First-principles data

Q: What does GGA-PBEsol give for substitutional phosphorus on the sulfur site (P_S) in a sheet of InS (indium monosulfide) (12.5% P-doped)?
A: The z_max − z_min of the atomic positions is 5.093 Å, the average bond length at the dopant site (3 nearest neighbors) is 2.483 Å and the relative variation of the area per atom is 2.879 %.

Q: What does GGA-PBE give for a film with its surfaces parallel to the (110) planes of AuCu (around 10 Å in thickness) (remark: doubtful)?
A: The z_max − z_min of the atomic positions is 8.172 Å.

Q: What does r²SCAN give for a neutral Te vacancy in a sheet of WSeTe (36-atom cell)?
A: The z_max − z_min of the atomic positions is 3.719 Å, the mean outward NN displacement Δr around the defect is -0.107 Å and the displacement d_max of the most displaced host atom is 0.232 Å.

Task: estimate the GGA-PBEsol result for a neutral Te-on-Ti antisite in a sheet of TiSTe (under +3% of biaxial strain in its plane, 36-atom cell).
Answer: z_max − z_min of the atomic positions 3.116 Å, mean outward NN displacement Δr around the defect 0.167 Å and displacement d_max of the most displaced host atom 0.298 Å

Task: estimate the GGA-PBEsol result for a neutral antimony vacancy (V_Sb) (site 4 of 4) in a sheet of Sb₄AsTe₄Br (20-atom host supercell).
Answer: z_max − z_min of the atomic positions 7.516 Å, mean outward NN displacement Δr around the defect -0.347 Å and displacement d_max of the most displaced host atom 2.097 Å

Task: estimate the GGA-PBEsol result for a film with its surfaces parallel to the (0001) planes of Te (tellurium) (around 14 Å in thickness) (remark: doubtful).
Answer: z_max − z_min of the atomic positions 11.32 Å

Q: What does PBE+D3(BJ) give for a freestanding sheet of AgCuI₂ [P2₁/m] (1 monolayer) (remark: doubtful)?
A: The z_max − z_min of the atomic positions is 3.743 Å and the unit-cell parameter a is 4.125 Å.

Task: estimate the GGA-PBEsol result for a neutral selenium vacancy (V_Se) in a sheet of Sb₂Se₂Te (35-atom host supercell).
Answer: z_max − z_min of the atomic positions 7.075 Å, mean outward NN displacement Δr around the defect -0.087 Å and displacement d_max of the most displaced host atom 0.096 Å

Task: estimate the GGA-PBEsol result for a neutral Te-on-Hf antisite in a sheet of HfTe2 (36-atom cell).
Answer: z_max − z_min of the atomic positions 3.598 Å, mean outward NN displacement Δr around the defect 0.087 Å and displacement d_max of the most displaced host atom 0.112 Å

Q: What does GGA-PBE give for a neutral S vacancy in a sheet of GaS (36-atom cell)?
A: The z_max − z_min of the atomic positions is 4.869 Å, the mean outward NN displacement Δr around the defect is -0.224 Å and the displacement d_max of the most displaced host atom is 0.266 Å.

Task: estimate the DFT-LDA result for a neutral sulfur vacancy (V_S) in a sheet of MoS₂ (molybdenum disulphide) (+1.5% in-plane biaxial strain, 36-atom supercell).
Answer: z_max − z_min of the atomic positions 3.121 Å, mean outward NN displacement Δr around the defect -0.010 Å and displacement d_max of the most displaced host atom 0.068 Å

Q: What does GGA-PBEsol give for a neutral Se vacancy in a sheet of HfSSe (36-atom cell)?
A: The z_max − z_min of the atomic positions is 3.228 Å, the mean outward NN displacement Δr around the defect is 0.359 Å and the displacement d_max of the most displaced host atom is 0.361 Å.

Task: estimate the GGA-PBE result for a neutral sulfur vacancy (V_S) (next to 1 P) in a sheet of Mn₂PAsS₆ (30-atom host supercell).
Answer: z_max − z_min of the atomic positions 3.221 Å and displacement d_max of the most displaced host atom 0.440 Å

Q: What does GGA-PBEsol give for a neutral indium vacancy (V_In) in a sheet of InTe (indium monotelluride) (36-atom host supercell)?
A: The z_max − z_min of the atomic positions is 5.604 Å, the mean outward NN displacement Δr around the defect is -0.776 Å and the displacement d_max of the most displaced host atom is 1.343 Å.

Task: estimate the GGA-PBEsol result for substitutional arsenic on the tellurium site (As_Te) in a sheet of TlGaSeTe (25% As-doped).
Answer: z_max − z_min of the atomic positions 5.363 Å, average bond length at the dopant site (3 nearest neighbors) 2.655 Å and relative variation of the area per atom -5.124 %

Q: What does GGA-PBEsol give for substitutional bismuth on the selenium site (Bi_Se) (site 1 of 2) in a sheet of Ga₃Te₂Se (25% Bi-doped)?
A: The z_max − z_min of the atomic positions is 5.510 Å, the average bond length at the dopant site (3 nearest neighbors) is 2.713 Å and the relative variation of the area per atom is -0.025 %.

Q: What does GGA-PBE give for a neutral fluorine vacancy (V_F) (site 4 of 4) in a sheet of BaPbSn₂F₈ (24-atom host supercell)?
A: The z_max − z_min of the atomic positions is 6.546 Å and the displacement d_max of the most displaced host atom is 0.394 Å.

Q: What does GGA-PBE give for a (0001) film of Ga2O3 (about 9 Å thick, with Lu for the outermost Ga) (remark: doubtful)?
A: The z_max − z_min of the atomic positions is 8.084 Å and the substituent–host nearest-neighbor distance in the film is 1.983 Å.

Q: What does GGA-PBEsol give for a neutral selenium-on-sulfur antisite defect (Se_S) (site 3 of 4) in a sheet of Sn₃S₄Se₂ (27-atom host supercell)?
A: The z_max − z_min of the atomic positions is 3.300 Å, the mean outward NN displacement Δr around the defect is 0.006 Å and the displacement d_max of the most displaced host atom is 0.024 Å.

Q: What does GGA-PBEsol give for substitutional bismuth on the titanium site (Bi_Ti) in a sheet of TiMoTe₄ (25% Bi-doped)?
A: The z_max − z_min of the atomic positions is 4.513 Å, the average bond length at the dopant site (8 nearest neighbors) is 3.090 Å and the relative variation of the area per atom is 2.142 %.

Q: What does GGA-PBE give for a neutral selenium-on-molybdenum antisite defect (Se_Mo) in a sheet of MoSeTe (36-atom host supercell)?
A: The z_max − z_min of the atomic positions is 3.695 Å, the mean outward NN displacement Δr around the defect is 0.156 Å and the displacement d_max of the most displaced host atom is 0.343 Å.

Task: estimate the GGA-PBEsol result for a neutral tin-on-selenium antisite defect (Sn_Se) in a sheet of SnSe₂ (tin diselenide) (+1.5% in-plane biaxial strain, 36-atom supercell).
Answer: z_max − z_min of the atomic positions 3.958 Å, mean outward NN displacement Δr around the defect 0.173 Å and displacement d_max of the most displaced host atom 0.725 Å

Q: What does GGA-PBE give for substitutional silver on the copper site (Ag_Cu) in a sheet of CuSnO₂ (25% Ag-doped)?
A: The z_max − z_min of the atomic positions is 2.336 Å, the average bond length at the dopant site (4 nearest neighbors) is 2.309 Å and the relative variation of the area per atom is 1.720 %.

Q: What does rev-vdW-DF2 give for a freestanding sheet of rhombohedral graphite (carbon) [R-3m] (thickness of 3 layers) (remark: doubtful: differences from other cells or methods may come from unequal k-meshes, smearings or other settings)?
A: The z_max − z_min of the atomic positions is 6.658 Å and the average interlayer spacing is 3.329 Å.